## CuGaBr4 [P2/m]
hybrid DFT (HSE06) results
theoretical band-gap energy: 1.56 eV